Computed values

Calculations on In$_3$P$_2$Sb(110) surface [Cmc2$_1$] (12.7 Å film) with PBEsol yield an electron affinity χ of 4.06 eV.

With r²SCAN+D3(BJ)-ATM, we obtain for C$_{\mathrm{N}}$ (site 2 of 2) in Hf$_4$InN$_3$ (hafnium indium nitride) [P6$_3$/mmc] (1 in 18) a N(E) within ~0.4 eV of E$_F$ of 0.220 states/eV per atom.

Calculations on Ag2Cr2TiSe6 [P-31m] with r2SCAN yield a lattice parameter a of 6.367 Å, a c-axis lattice parameter of 6.619 Å, a ρ$_{calc}$ of 6.013 g/cm^3, an avg. NN distance r$_{NN}$ of 2.610 Å and a minimum distance between any two atoms of 2.558 Å.

With r2SCAN, we obtain for the (110) surface of ZrTiMoPd [F-43m] (4.5 Å film) an E$_{vac}$ − E$_F$ of 4.00 eV.

With HSE06, we obtain for Y$_{\mathrm{La}}$ in SrLaAgSe$_3$ (strontium lanthanum silver selenide) [C2/m] (1 in 6) (remark: doubtful: it includes the strain energy of another functional's geometry) a substitution energy of 0.20 eV.

Calculations on S$_{\mathrm{P}}$ (site 5 of 8) in ordered In$_{0.875}$Ga$_{0.125}$P [Cm] (1 in 16) with HSE06 yield a substitution energy of 0.41 eV.

Calculations on the (010) surface of Ba4Sr2Ca3 [C2/m] (7.0 Å film) with PBEsol yield an E$_{vac}$ − E$_F$ of 2.54 eV.

With r²SCAN+SOC, we obtain for Be$_{\mathrm{Pd}}$ in C11b Ti$_2$Pd (1 in 9) (remark: doubtful: it includes the strain energy of another functional's geometry) a substitution energy of 1.52 eV.

With HSE06, we obtain for As substituting for Si (site 3 of 7) in Sn5Si7 [Pmm2] (1 in 14) a calculated gap between the highest occupied and lowest unoccupied levels of 0.000 eV.

With r²SCAN+D3(BJ), we obtain for V$_{\mathrm{Bi}}$ (q = 0) (site 2 of 2) in La$_6$Bi$_3$SbTe$_2$ [C2/m] (36-atom cell) a N(E) within ~0.4 eV of E$_F$ of 0.472 states/eV per atom.

Calculations on Ba$_{\mathrm{Sr}}$ (site 1 of 2) in Sr$_2$Bi$_2$O$_7$ (strontium bismuth oxide) [Imma] (1 in 8) with HSE06 yield a calculated largest E$_g$ near the Fermi energy of 1.653 eV and a calculated gap between the highest occupied and lowest unoccupied levels of 1.653 eV.

With HSE06, we obtain for intermetallic ScAuCuGa [F-43m] a N(E) within ~0.2 eV of E$_F$ of 0.266 states/eV per atom and a Fermi velocity averaged over the Fermi surface of 7.580 10⁵ m/s.

Calculations on intermetallic ZrPtPd$_2$ [Cmcm] with EAM (force field) yield a lowest Γ-point phonon frequency excluding acoustic modes (imaginary reported as negative) of 32.03 1/cm.

Calculations on Ga$_{\mathrm{Hg}}$ in MnHgTe$_2$ (manganese mercury telluride) [R-3m] (1 in 7) with LDA (remark: doubtful: it includes the strain energy of another functional's geometry) yield a substitution energy of 0.03 eV.

With LDA, we obtain for ordered Sr$_{0.5}$Ca$_{0.5}$Si$_2$(100) surface [I-4m2] (4.3 Å film) (remark: doubtful: it includes the strain energy of another functional's geometry) a surface formation energy of 1.08 J/m^2.

Calculations on As$_{\mathrm{O}}$ (site 1 of 4) in monoclinic lanthanum vanadate (1 in 16) with HSE06 yield a lattice parameter a of 6.819 Å, a cell length b of 7.166 Å, a c-axis lattice parameter of 9.351 Å, an average distance from the impurity site to its closest neighbour of 2.357 Å and a relative variation of the volume per atom of 13.67 %.